First-principles data

crystal, space group, observed, method, remark, result
Cs4Fe3F10, Cmce, -, r2SCAN+U, -, formation energy per atom -2.78 eV/atom
BiBF₆, "P4/nmm, #129", -, r²SCAN, -, net magnetization 0.00 μB per atom
InGaTe2, R3m, -, DD-r2SCANH with spin-orbit coupling, -, calculated band gap E_g 1.01 eV
Mn₂(SO₄)₃ (dimanganese trisulfate), "R3̄, #148", density 3.24 g/cm³ (hexagonal), r²SCAN, -, ρ 3.05 g cm⁻³; cohesive energy 4.50 eV/atom
TaCsSe₅, "Cmc2₁, #36", -, r2SCAN+rVV10, -, average volume per atom 38.4 Å3/atom
LaNI, C2/m, -, r2SCAN+rVV10, -, ρ 5.85 g cm⁻³; signed distance to the hull of all other phases (positive above) 36 meV/atom; cohesive energy 5.07 eV/atom
Hg₃AsTeBr, "P3, #143", -, r2SCAN+rVV10, -, net magnetization 0.00 μB per atom
TlAl3Te5, P21/m, -, r2SCAN+rVV10, -, average volume per atom 33.2 Å3/atom
LiTlCdCl4, Cmc21, -, r²SCAN, -, ρ 4.34 g cm⁻³; cohesive energy 2.93 eV/atom
L11 silver antimony ditelluride, -, -, HSE, -, net magnetization 0.00 μB per atom
Cd₂CN₂Cl₂, "C2/m, #12", -, r²SCAN, -, ρ 4.71 g cm⁻³; signed distance to the hull of all other phases (positive above) 32 meV/atom; cohesive energy 3.70 eV/atom
CuKC₂, "P4₂/mmc, #131", -, r²SCAN, -, Debye average elastic wave velocity (v_m) 1.85 km/s; longitudinal sound velocity along the fastest direction 9.15 km/s; slowest speed of sound in any crystal direction 0.88 km/s; acoustic impedance Z (polycrystal) 11.2 MRayl; amorphous limit of the lattice thermal conductivity at 300 K from the Cahill model 0.65 W/m-K
perovskite potassium vanadium trifluoride, "Pm3̄m, #221", -, "r2SCAN linear response, mean field", -, T_N^MFA (linear response) 195 K
FeAu3Cl6, P312, -, r2SCAN+U+rVV10, -, calculated minimum vertical gap between the valence and conduction bands 0.69 eV
ZrOCl₂, "P6₃/mmc, #194", -, r2SCAN+rVV10, -, average volume per atom 18.6 Å3/atom
VCaHO₂, "I4/mcm, #140", -, HSE, -, formation energy per atom -2.26 eV/atom
LiGeI₃, "P3m1, #156", -, r2SCAN+D4, -, calculated smallest direct bandgap minus fundamental bandgap of an isolated layer 0.00 eV; isolated-layer ionization energy IE (work function if metallic) 6.56 eV; vacuum level difference across the freestanding monolayer 1.25 eV; calculated bandgap difference ΔE_g (isolated layer minus bulk crystal) -0.05 eV; net sheet magnetisation of a free-standing layer 0 μB per nm²
Mg₄CaO₅, "C2/m, #12", -, r²SCAN, -, bulk modulus B_0 149 GPa
AlReMo₂Si₅, "I4mm, #107", -, r²SCAN, -, ρ 7.51 g cm⁻³; signed distance to the hull of all other phases (positive above) 7 meV/atom; cohesive energy 5.56 eV/atom; density of states at the Fermi level 0.06 per eV per atom
BaSnF4, P4/mmm, "BaSnF4 (tetragonal, P4/nmm): density 5.15 g/cm³ (X-ray density)", r²SCAN, -, ρ 5.09 g cm⁻³; signed distance to the hull of all other phases (positive above) 129 meV/atom; cohesive energy 4.68 eV/atom
Bi₆CuMn₆, "P6̄2m, #189", -, r²SCAN, -, formation energy per atom 0.02 eV/atom
Fe₂ClF₅, "Imm2, #44", -, r2SCAN+U, -, average volume per atom 14.3 Å3/atom
RhCa₂H₅, "P4/nmm, #129", -, r²SCAN, -, formation energy per atom -0.68 eV/atom
ScTm₃O₆, "R3, #146", -, r²SCAN, -, ρ 8.18 g cm⁻³
Ir₂Lu, "Fd3̄m, #227", -, r²SCAN, -, ρ 17.88 g cm⁻³; cohesive energy 7.07 eV/atom; density of states at the Fermi level 0.55 per eV per atom
HgHf, "I4₁/amd, #141", -, r²SCAN, -, ρ 14.90 g cm⁻³; signed distance to the hull of all other phases (positive above) 146 meV/atom; cohesive energy 3.39 eV/atom; density of states at the Fermi level 1.00 per eV per atom
ZnIn2S4, I-4, -, r2SCANh, -, net magnetization 0.00 μB per atom
Rb₂PdCl₄ (rubidium tetrachloropalladate(II)), "P4/mmm, #123", -, r2SCAN+rVV10, -, bulk modulus B_0 15 GPa
AsO₂F, "C2/m, #12", -, r²SCAN, -, ρ 4.08 g cm⁻³; cohesive energy 3.75 eV/atom
Ti₃Na₄O₆, "R3̄m, #166", -, r²SCAN, the magnetic order is undecided, maximum magnetic moment on an individual atom 0.68 μB; magnetisation μ_0M 0.07 T; absolute value of the spin polarization at E_F 30 %; energetic preference for ferromagnetism over the lowest-lying alternative ordering -1 meV per magnetic atom
HgZn2Cl6, C2/m, -, r2SCAN+rVV10, -, average volume per atom 23.9 Å3/atom
Ni₁₂Zr₃Sc, "P6̄m2, #187", -, r²SCAN, -, formation energy per atom -0.44 eV/atom